First-principles data

crystal & symmetry & system & functional & remark & result \\
\hline
LaNi₄Si & Cmmm & r²SCAN geometry, c < a < b setting & r2SCAN + SOC & - & G/A (ballistic) across (001) 0.595 ×10¹⁵ S/m²; G/A (ballistic) across (100) 0.488 ×10¹⁵ S/m²; G/A (ballistic) across (010) 0.664 ×10¹⁵ S/m²; G/A (ballistic) across (110) 0.551 ×10¹⁵ S/m²; G/A (ballistic) across (101) 0.556 ×10¹⁵ S/m²; G/A (ballistic) across (011) 0.633 ×10¹⁵ S/m² \\
gas-phase ion-pair formation e⁻ + BMe → B⁺ + CH3⁻ + e⁻ & - & - & ωB97M-V//ωB97X-D3(BJ) & not checked against measurements & 0 K thermochemical limit for the reaction 12.25 eV \\